Calculated properties

Within DFT (LDA), WRuN (P4/nmm, #129) (-2.4% strain applied along the [100] axis) is found to have an electronic density of states near the Fermi level (within about 0.2 eV) of 0.724 states/eV per atom. Within AM05, TiWN (Cm) (-2.25% biaxial strain in the (001) plane) is found to have an electronic density of states near the Fermi level (within about 0.2 eV) of 0.354 states/eV per atom, a strain energy per atom of 19.17 meV atom⁻¹ and an average in-plane stress (tensile positive) of -11.73 GPa. WTaS2Se2 (P-6m2, #187) was studied in DFT-PBE, where its electronic density of states near the Fermi level (within about 0.2 eV) equals 0.437 states/eV per atom. Within DFT-PBEsol, PtNiGeSi (P2_1/m, #11) is found to have an electronic density of states near the Fermi level (within about 0.2 eV) of 0.346 states/eV per atom. Within DFT-PBE, fluorite-type cobalt disilicide (Fm-3m, #225) (at a pressure of 5 GPa) is found to have an electronic density of states near the Fermi level (within about 0.2 eV) of 0.342 states/eV per atom and a ⟨v_F⟩ of 7.452 10⁵ m/s. hexagonal close-packed titanium (+1.5% strain applied along the [0001] axis) was studied in DFT-PBE, where its electronic density of states near the Fermi level (within about 0.2 eV) equals 1.119 states/eV per atom, its ⟨v_F⟩ equals 2.647 10⁵ m/s, its strain energy per atom equals 1.764 meV atom⁻¹ and its σ (uniaxial, tension positive) equals 2.210 GPa. antimony tetroxide (P4_2/mnm, #136) was studied in WC, where its electronic density of states near the Fermi level (within about 0.2 eV) equals 0.320 states/eV per atom. WPBr (P-6m2, #187) (at a pressure of 1 GPa) was studied in PBE+D3(BJ), where its electronic density of states near the Fermi level (within about 0.2 eV) equals 0.805 states/eV per atom.